{"compound": "Ba2TiNbO6", "space_group": "P4/mmm", "method": "rSCAN", "remark": "doubtful: it includes the strain energy of another functional's geometry", "enthalpy of formation [eV/atom]": -3.27}
{"compound": "In2Ga5P5As2", "space_group": "R3m", "method": "DFT-PBEsol", "remark": "doubtful: it includes the strain energy of another functional's geometry", "enthalpy of formation [eV/atom]": -0.27}
{"compound": "Sc2S2Se", "space_group": "I-4m2", "method": "PET-OMAD-S (machine-learned potential)", "enthalpy of formation [eV/atom]": -1.65}
{"compound": "C40 tantalum digermanide", "method": "DFT-PBE", "remark": "doubtful: it includes the strain energy of another functional's geometry", "enthalpy of formation [eV/atom]": -0.16}
{"compound": "GeBiSbTe4", "space_group": "R3m", "method": "r2SCAN+rVV10", "remark": "doubtful: it includes the strain energy of another functional's geometry", "enthalpy of formation [eV/atom]": -0.12}
{"compound": "InGa4PSb4", "space_group": "Cm", "method": "PBEsol+D3(BJ)", "remark": "doubtful: it includes the strain energy of another functional's geometry", "enthalpy of formation [eV/atom]": -0.07}
{"compound": "Ga2TeS", "space_group": "P-6m2", "method": "PET-OMat-S+D3(BJ) (machine-learned potential)", "enthalpy of formation [eV/atom]": -0.45}
{"compound": "TiMoWNiGe8", "space_group": "Pm", "method": "vdW-DF", "enthalpy of formation [eV/atom]": 0.08}
{"compound": "Fe2Ni2B3", "space_group": "C2/c", "method": "DFT-PBEsol", "enthalpy of formation [eV/atom]": -0.28}
{"compound": "Hf4ZrSc3Si4Ge4", "space_group": "Cm", "method": "SevenNet-l3i5 (machine-learned potential)", "enthalpy of formation [eV/atom]": -0.78}
{"compound": "TiVSi4", "space_group": "F222", "method": "DFT-PBE", "remark": "doubtful: it includes the strain energy of another functional's geometry", "enthalpy of formation [eV/atom]": -0.50}
{"compound": "PbGeSSe", "space_group": "Pmn21", "method": "MS2", "remark": "doubtful: it includes the strain energy of another functional's geometry", "enthalpy of formation [eV/atom]": -0.34}
{"compound": "HfTaSe4", "space_group": "C2/m", "system": "2D sheet, layer count 1", "method": "DFT (LDA)", "enthalpy of formation [eV/atom]": -0.98}
{"compound": "HfTiS2Se2", "space_group": "P-3m1", "method": "DFT (LDA)", "remark": "doubtful: it includes the strain energy of another functional's geometry", "enthalpy of formation [eV/atom]": -1.35}
{"compound": "Sc3TiN4", "space_group": "Pm-3m", "method": "SevenNet-0 (machine-learned potential)", "enthalpy of formation [eV/atom]": -1.90}
{"compound": "Mg3Cd", "space_group": "Pm-3m", "lab value": "Mg3Cd (DO19, P63/mmc): formation enthalpy -22.6 kJ/mol", "method": "DFT (LDA)", "enthalpy of formation [eV/atom]": -0.08}